Simulation summary

- pyrite-type PbO2, (110) slab, 7.6 Å film: SG4 ionization potential 6.8 eV
- Ca2AlNbO6 (P21/c), (010) surface, 10.8 Å film: vdW-DF3-opt2 ionization potential 6.2 eV